r²SCAN run on copper chromium diselenide (space group #160) finished: electron mass m* in the basal (ab) plane = 1.7 m_e
r²SCAN run on lanthanum calcium oxyborate (space group #8) finished: effective mass of electrons = 1.00 m_e